DFT results

Compound  Case  Method  Remark  Result
amorphous InGaZnO4 of low density (5.53 g/cm³)  O atom (bonded to 1 In and 3 Zn; 3.34 Å from the defect) at an O vacancy (charge +2; the missing O was bonded to 2 In and 1 Zn; nearest metals In at 2.2 Å, In at 2.4 Å, Zn at 2.6 Å, Zn at 3.7 Å and Zn at 3.7 Å)  HSE06 on r²SCAN geometries  such values missed their lab check; a learned potential made the glass; the sign means little, as η is near 1  C_Q (e²qQ/h) of ¹⁷O -2.91 MHz
amorphous In-Ga oxide (In:Ga = 1:1)  O atom (bonded to 2 In and 1 Ga at 1.82 to 2.22 Å), defect-free, quenched sample 2  r2SCAN  such values missed their lab check; a learned potential made the glass  C_Q (e²qQ/h) of ¹⁷O 4.89 MHz; asymmetry η_Q of the quadrupole coupling tensor 0.48
amorphous phase of In-Ga-Zn-O with 10:1:1 cation stoichiometry  O atom (bonded to 4 In; 3.24 Å from the defect) at an O vacancy holding one H (charge -1; as H on metal; the missing O was bonded to 3 In; nearest metals In at 2.1 Å, In at 2.2 Å, In at 2.3 Å, In at 2.6 Å and In at 3.6 Å)  HSE06 on r²SCAN geometries  such values missed their lab check; a learned potential made the glass; it may ionize in a larger cell; metals trap two of the electrons, and in HSE06 such forms are almost never as stable as charge +1  C_Q (e²qQ/h) of ¹⁷O -2.87 MHz
amorphous phase of In-Ga-Zn-O with 3:1:1 cation stoichiometry  O atom (bonded to 3 In; 2.94 Å from the defect) at an O vacancy (charge +2; the missing O was bonded to 3 In; nearest metals In at 2.2 Å, In at 2.2 Å, In at 2.7 Å, In at 3.4 Å and In at 3.6 Å)  HSE06 on r²SCAN geometries  such values missed their lab check; a learned potential made the glass; includes a lasting rearrangement of the glass  C_Q (e²qQ/h) of ¹⁷O 3.85 MHz
amorphous phase of In-Ga-Zn-O with 3:2:1 cation stoichiometry  O atom (bonded to 2 In and 1 Ga; to 3 In and 1 Ga without the defect; 2.27 Å from the defect) at an O vacancy (charge +2; the missing O was bonded to 2 In and 2 Ga; nearest metals In at 2.2 Å, Ga at 2.2 Å, Ga at 2.3 Å, In at 2.4 Å and In at 3.0 Å)  HSE06 on r²SCAN geometries  such values missed their lab check; a learned potential made the glass; includes a lasting rearrangement of the glass  C_Q (e²qQ/h) of ¹⁷O 4.29 MHz
amorphous Ga-Zn oxide (Ga:Zn = 1:1)  O atom (bonded to 1 Ga and 3 Zn; 2.81 Å from the defect) at an O vacancy holding one H (charge -1; as H on metal; the missing O was bonded to 2 Ga and 2 Zn; nearest metals Ga at 1.3 Å, Zn at 1.8 Å, Zn at 2.1 Å, Zn at 3.2 Å and Zn at 3.4 Å)  LAK on r²SCAN geometries  such values missed their lab check; a learned potential made the glass; metals trap two of the electrons, and in HSE06 such forms are almost never as stable as charge +1  C_Q (e²qQ/h) of ¹⁷O 2.41 MHz
amorphous indium zinc oxide with an atomic In:Zn ratio of 1:5  O atom (bonded to 1 In and 3 Zn; 2.59 Å from the defect) at an O vacancy holding two H (charge 0; as two H on metals; the missing O was bonded to 1 In and 3 Zn; nearest metals Zn at 2.0 Å, Zn at 2.1 Å, In at 2.4 Å, Zn at 2.6 Å and Zn at 2.6 Å)  r2SCAN  such values missed their lab check; a learned potential made the glass; the sign means little, as η is near 1  C_Q (e²qQ/h) of ¹⁷O -2.51 MHz; asymmetry η_Q of the quadrupole coupling tensor 0.97
amorphous Ga2O3  O atom (bonded to 3 Ga at 1.84 to 1.89 Å), defect-free, quenched sample 1  HSE06 on r²SCAN geometries  such values missed their lab check; a learned potential made the glass  C_Q (e²qQ/h) of ¹⁷O 5.89 MHz
amorphous gallium zinc oxide with an atomic Ga:Zn ratio of 5:1  O atom (bonded to 4 Ga; 3.12 Å from the defect) at an O vacancy (charge 0; the missing O was bonded to 2 Ga and 1 Zn; nearest metals Ga at 1.6 Å, Ga at 1.8 Å, Zn at 2.5 Å, Ga at 3.0 Å and Ga at 3.3 Å)  r2SCAN  such values missed their lab check; a learned potential made the glass  C_Q (e²qQ/h) of ¹⁷O 3.26 MHz; asymmetry η_Q of the quadrupole coupling tensor 0.32
amorphous indium gallium oxide with an atomic In:Ga ratio of 3:1  O atom (bonded to 1 In and 2 Ga at 1.85 to 2.19 Å), melt-quench model no. 4, without defects  LAK on r²SCAN geometries  such values missed their lab check; a learned potential made the glass  C_Q (e²qQ/h) of ¹⁷O -4.59 MHz
amorphous phase of In-Ga-Zn-O with 1:1:2 cation stoichiometry  O atom (bonded to 1 In and 3 Zn; 3.37 Å from the defect) at interstitial H (charge -1; as H on metal; nearest metals Zn at 1.7 Å, Ga at 1.7 Å, Zn at 2.9 Å, Zn at 3.0 Å and In at 3.3 Å)  LAK on r²SCAN geometries  such values missed their lab check; a learned potential made the glass; usually not the lowest form at this charge; includes a lasting rearrangement of the glass; the sign means little, as η is near 1  C_Q (e²qQ/h) of ¹⁷O -2.05 MHz
amorphous phase of In-Ga-Zn-O with 4:2:3 cation stoichiometry  O atom (bonded to 1 In and 2 Ga; 3.36 Å from the defect) at interstitial H (charge +1; as a hydroxyl; nearest metals Zn at 2.5 Å, In at 2.6 Å, In at 2.9 Å, In at 3.1 Å and Ga at 3.2 Å)  r2SCAN  such values missed their lab check; a learned potential made the glass  C_Q (e²qQ/h) of ¹⁷O 5.41 MHz; asymmetry η_Q of the quadrupole coupling tensor 0.34
amorphous phase of In-Ga-Zn-O with 1:3:2 cation stoichiometry  O atom (bonded to 2 In, 1 Ga and 1 Zn at 1.91 to 2.25 Å), melt-quench model no. 5, without defects  LAK on r²SCAN geometries  such values missed their lab check; a learned potential made the glass  C_Q (e²qQ/h) of ¹⁷O -2.69 MHz
In2O3 in the amorphous phase  O atom (bonded to 3 In; 3.40 Å from the defect) at an O vacancy holding one H (charge -1; as H on metal; the missing O was bonded to 3 In; nearest metals In at 1.4 Å, In at 1.9 Å, In at 2.3 Å, In at 3.1 Å and In at 3.8 Å)  LAK on r²SCAN geometries  such values missed their lab check; a learned potential made the glass; metals trap two of the electrons, and in HSE06 such forms are almost never as stable as charge +1  C_Q (e²qQ/h) of ¹⁷O 5.07 MHz
amorphous In-Ga-Zn oxide (In:Ga:Zn = 2:1:3)  O atom (bonded to 1 Ga and 3 Zn; 2.91 Å from the defect) at an O vacancy holding one H (charge -1; as H on metal; the missing O was bonded to 1 In and 2 Zn; nearest metals Zn at 1.9 Å, Zn at 2.2 Å, In at 2.4 Å, In at 2.8 Å and Zn at 3.1 Å)  LAK on r²SCAN geometries  such values missed their lab check; a learned potential made the glass; it may ionize in a larger cell; metals trap two of the electrons, and in HSE06 such forms are almost never as stable as charge +1  C_Q (e²qQ/h) of ¹⁷O -3.21 MHz
amorphous In-Ga-Zn oxide (In:Ga:Zn = 1:2:1)  O atom (bonded to 2 Ga and 1 Zn; 3.61 Å from the defect) at interstitial H (charge +1; as a hydroxyl; nearest metals Ga at 2.4 Å, Ga at 2.4 Å, Ga at 2.7 Å, Ga at 2.8 Å and Ga at 3.2 Å)  HSE06 on r²SCAN geometries  such values missed their lab check; a learned potential made the glass; includes a lasting rearrangement of the glass  C_Q (e²qQ/h) of ¹⁷O 5.18 MHz
amorphous indium zinc oxide with an atomic In:Zn ratio of 1:2  O atom (bonded to 1 In and 3 Zn at 1.99 to 2.20 Å) (the higher in coupling of 2 such), melt-quench model no. 1, without defects  r2SCAN  such values missed their lab check; a learned potential made the glass; the sign means little, as η is near 1  C_Q (e²qQ/h) of ¹⁷O 2.53 MHz; asymmetry η_Q of the quadrupole coupling tensor 0.96
amorphous indium gallium oxide with an atomic In:Ga ratio of 1:5  O atom (bonded to 3 Ga; 3.09 Å from the defect) at interstitial H (charge -1; as a hydroxyl; nearest metals Ga at 2.6 Å, Ga at 2.6 Å, Ga at 2.7 Å, Ga at 2.8 Å and Ga at 2.8 Å)  r2SCAN  such values missed their lab check; a learned potential made the glass; metals trap two of the electrons, and in HSE06 such forms are almost never as stable as charge +1; includes a lasting rearrangement of the glass  C_Q (e²qQ/h) of ¹⁷O -3.91 MHz; asymmetry η_Q of the quadrupole coupling tensor 0.70
amorphous phase of In-Ga-Zn-O with 3:1:2 cation stoichiometry  O atom (bonded to 1 In and 2 Ga; 2.91 Å from the defect) at an O vacancy (charge +2; the missing O was bonded to 1 In, 1 Ga and 2 Zn; nearest metals Zn at 2.3 Å, In at 2.7 Å, Zn at 2.7 Å, Ga at 2.9 Å and Ga at 3.3 Å)  r2SCAN  such values missed their lab check; a learned potential made the glass  C_Q (e²qQ/h) of ¹⁷O 4.89 MHz; asymmetry η_Q of the quadrupole coupling tensor 0.67
amorphous phase of In-Ga-Zn-O with 5:1:3 cation stoichiometry  O atom (bonded to 2 In and 1 Ga at 2.00 to 2.09 Å), melt-quench model no. 4, without defects  LAK on r²SCAN geometries  such values missed their lab check; a learned potential made the glass  C_Q (e²qQ/h) of ¹⁷O 2.97 MHz
amorphous In-Ga-Zn oxide (In:Ga:Zn = 2:1:1)  O atom (bonded to 2 In and 1 Ga; 3.42 Å from the defect) at an O vacancy holding one H (charge +1; as H on metal; the missing O was bonded to 3 In and 1 Zn; nearest metals Zn at 1.9 Å, In at 2.1 Å, In at 2.5 Å, In at 2.6 Å and Zn at 3.5 Å)  HSE06 on r²SCAN geometries  such values missed their lab check; a learned potential made the glass  C_Q (e²qQ/h) of ¹⁷O 4.29 MHz
amorphous phase of In-Ga-Zn-O with 2:1:2 cation stoichiometry  O atom (bonded to 2 In, 1 Ga and 1 Zn at 1.91 to 2.25 Å), melt-quench model no. 3, without defects  HSE06 on r²SCAN geometries  such values missed their lab check; a learned potential made the glass  C_Q (e²qQ/h) of ¹⁷O 2.00 MHz
amorphous indium zinc oxide with an atomic In:Zn ratio of 1:1  O atom (bonded to 4 In; 3.19 Å from the defect) at interstitial H (charge -1; as a hydroxyl; nearest metals In at 2.6 Å, Zn at 2.6 Å, In at 2.6 Å, Zn at 2.7 Å and In at 2.9 Å)  r2SCAN  such values missed their lab check; a learned potential made the glass; it may ionize in a larger cell; metals trap two of the electrons, and in HSE06 such forms are almost never as stable as charge +1  C_Q (e²qQ/h) of ¹⁷O -2.63 MHz; asymmetry η_Q of the quadrupole coupling tensor 0.52
amorphous phase of In-Ga-Zn-O with 1:3:6 cation stoichiometry  O atom (bonded to 2 Ga and 2 Zn; to 2 Ga and 1 Zn without the defect; 3.69 Å from the defect) at interstitial H (charge -1; as a hydroxyl; nearest metals Zn at 2.4 Å, Zn at 2.5 Å, Zn at 2.6 Å, Ga at 2.6 Å and Zn at 3.0 Å)  HSE06 on r²SCAN geometries  such values missed their lab check; a learned potential made the glass; metals trap two of the electrons, and in HSE06 such forms are almost never as stable as charge +1; includes a lasting rearrangement of the glass  C_Q (e²qQ/h) of ¹⁷O 5.23 MHz
amorphous In-Ga-Zn oxide (In:Ga:Zn = 1:1:4)  O atom (bonded to 2 In, 1 Ga and 1 Zn; 2.72 Å from the defect) at an O vacancy (charge +2; the missing O was bonded to 1 In, 1 Ga and 1 Zn; nearest metals In at 2.3 Å, Zn at 2.5 Å, Ga at 2.7 Å, In at 3.4 Å and In at 3.5 Å)  LAK on r²SCAN geometries  such values missed their lab check; a learned potential made the glass  C_Q (e²qQ/h) of ¹⁷O 2.45 MHz
amorphous In-Ga-Zn oxide (In:Ga:Zn = 4:1:1)  O atom (bonded to 2 In and 1 Zn at 1.93 to 2.08 Å), defect-free, quenched sample 1  LAK on r²SCAN geometries  such values missed their lab check; a learned potential made the glass  C_Q (e²qQ/h) of ¹⁷O 4.64 MHz
amorphous phase of In-Ga-Zn-O with 5:1:6 cation stoichiometry  O atom (bonded to 3 In and 2 Zn; to 3 In and 1 Zn without the defect; 2.37 Å from the defect) at an O vacancy (charge 0; the missing O was bonded to 2 In and 2 Zn; nearest metals Zn at 2.1 Å, In at 2.3 Å, Zn at 2.3 Å, In at 2.5 Å and Zn at 2.9 Å)  LAK on r²SCAN geometries  such values missed their lab check; a learned potential made the glass; it may ionize in a larger cell  C_Q (e²qQ/h) of ¹⁷O 2.04 MHz